Calculated properties

1. amorphous In-Ga-Zn oxide (In:Ga:Zn = 2:1:2), O atom (bonded to 2 In, 1 Ga and 1 Zn at 1.91 to 2.30 Å), defect-free, quenched sample 3: r²SCAN (remark: such values missed their lab check; a learned potential made the glass) quadrupole coupling C_Q of ¹⁷O -1.92 MHz, field-gradient asymmetry η 0.82
2. the gas-phase dissociation Al(C5Me5)Me⁻ (rearranged) → AlMe + C5Me5⁻: ωB97M-V//ωB97X-D3(BJ) (remark: not checked against measurements) dissociation energy at 0 K 1.43 eV
3. SiH3N(CH3)2(ads) on NiSi2(111) with Si termination: RPBE//rev-vdW-DF2 (remark: the same calculation in rev-vdW-DF2 missed its lab check) adsorption energy (negative if bound) 0.16 eV, formation energy (against CH4(g), NH3(g), SiH4(g) and H2(g)) 2.29 eV
4. the gas-phase dissociative ionization e⁻ + Mn(MeCp)(CO)3 → Mn(CO)3 + MeCp⁺ + 2 e⁻: r2SCAN-D4//ωB97X-D3(BJ) (remark: the double hybrid and the other functionals disagree; a ground state's spin is unsure) thermochemical threshold energy at 0 K 12.65 eV